DFT results

Al(CH$_3$)$_2$BrCl* + ZrBr$_3$* → Zr(CH$_3$)Br$_3$* + Al(CH$_3$)BrCl* over Al-terminated ZrAl$_3$(110) in the D0_23 structure
functional: rev-vdW-DF2
remark: further bonds break past the saddle
d$_{TS}$(Al-C), breaking bond: 2.36 Å
C-Zr bond length in the transition state (forming bond): 2.86 Å
rigid-slab imaginary frequency at the first-order saddle point, given as a positive number: 202 cm-1
transition-state net Bader charge of the adsorbate: -1.59 e
zero-point vibrational energy correction to the forward reaction barrier: -0.05 eV

dissociation of adsorbed Al(CH$_3$CH(CH$_2$)CH$_3$)2(Cp) into adsorbed Al(CH$_3$CH(CH$_2$)CH$_3$)2 and adsorbed Cp on Al/Ru-terminated RuAl(110)
functional: rev-vdW-DF2
d$_{TS}$(Al-C), breaking bond: 2.77 Å
rigid-slab imaginary frequency at the first-order saddle point, given as a positive number: 127 cm-1
transition-state net Bader charge of the adsorbate: -0.04 e
zero-point vibrational energy correction to the forward reaction barrier: 0.03 eV

Al(CH$_3$)Cl* → AlCl* + CH$_3$* on Al-terminated NiAl(100)
functional: rev-vdW-DF2
d$_{TS}$(Al-C), breaking bond: 3.27 Å
rigid-slab imaginary frequency at the first-order saddle point, given as a positive number: 61 cm-1
transition-state net Bader charge of the adsorbate: -0.95 e
zero-point vibrational energy correction to the forward reaction barrier: -0.03 eV